Simulation summary

When the F_C defect in 4H-SiC (4H, k site of the C sublattice, charge state +2 with S = 1/2, near-Cs symmetry) is calculated with PBEsol on HSE06 geometries (remark: this charge is never the stable one), the N↑ − N↓ summed over all C atoms is 0.23 electrons, the N↑ − N↓ summed over all F atoms is 0.11 electrons and the N↑ − N↓ summed over all Si atoms is 0.66 electrons.